Simulation summary

With optB88-vdW//rev-vdW-DF2, we obtain for the reaction CH3CH2OH* → CH3CH2O* + H* on Ru(0001) precovered with 1.9 (MeCp) per nm² (1.59 nm² cell) (remark: the same calculation in rev-vdW-DF2 missed its lab check on clean surfaces' barriers; any barrier to entering the layer is left out) an ETS − E(gas-phase reactant) of -0.25 eV.

Calculations on MoOCl4* → MoCl4* + O* on Mo(110) precovered with 5.3 CO/nm² (simulation cell of 1.12 nm² in the surface plane) with optB88-vdW//rev-vdW-DF2 (remark: the same calculation in rev-vdW-DF2 missed its lab check on clean surfaces' barriers; the saddle has no imaginary mode on a rigid slab; the layer rearranges into a higher form than its reference, and a lower one may exist; any barrier to entering the layer is left out; further bonds break past the saddle; the top lies below the separated reactants or products) yield an ETS − E(gas-phase reactant) of -5.23 eV.

With optB88-vdW//rev-vdW-DF2, we obtain for the surface reaction SiH2I2_ad → SiHI2_ad + H_ad on Si-terminated MoSi2(112) (tetragonal phase) in the presence of 14.5 coadsorbed F per nm² (simulation cell of 1.24 nm² in the surface plane) (remark: the same calculation in rev-vdW-DF2 missed its lab check on clean surfaces' barriers; the layer has a lower arrangement that the search missed; the surface itself rearranges; the layer rearranges into a higher form than its reference, and a lower one may exist; may include a further rebuilding of the surface) an ETS − E(gas-phase reactant) of 0.74 eV.

Calculations on HCOOH* → COOH* + H* on Ir(211) precovered with 1.8 CH2CHCH2/nm² (simulation cell of 1.09 nm² in the surface plane) with r2SCAN+rVV10//rev-vdW-DF2 (remark: the same calculation in rev-vdW-DF2 missed its lab check on clean surfaces' barriers; any barrier to entering the layer is left out) yield an ETS − E(gas-phase reactant) of -1.20 eV.

With RPBE//rev-vdW-DF2, we obtain for RhCl(PF3)2* → Rh(PF3)2* + Cl* on Rh(211) precovered with 7.9 CH3/nm² (simulation cell of 1.78 nm² in the surface plane) (remark: the barrier may be too high, as the path starts above the reactants' lowest state; the saddle has no imaginary mode on a rigid slab; the layer rearranges into a higher form than its reference, and a lower one may exist; the search may have missed a lower arrangement of the layer) an ETS − E(gas-phase reactant) of 3.18 eV.